[DFT-HSE06] Na2CdMnCl6 (R3): computed largest energy gap near the Fermi level = 4.060 eV, computed occupied-unoccupied gap = 4.060 eV, largest single-site spin moment (m_max) = 4.579 Bohr magnetons
[DFT-PBEsol] Ag21Al2Sn (Immm, orthorhombic): formation enthalpy = -0.04 eV/atom
[rVV10] Nb2WSe2Te4 (P3m1, trigonal), neutral antisite W on the Te sublattice (W_Te) (site 3 of 4), pure-element reservoirs, 36-atom supercell: formation enthalpy = 3.11 eV
[DFT-PBEsol] Sc4Ta2BC3 (P1, triclinic): volume per atom = 14.6 A^3/atom